Simulation summary

Formula  System  Method  Remark  d(O–Ge) at the defect [Å]
A-type lanthanum oxide  substitutional Ge impurity at the La site next to a native O interstitial, charge -1, C1 but nearly Cs symmetry  PBEsol at r²SCAN's lattice  the structure may be metastable in r2SCAN; the structure changed as it relaxed  1.751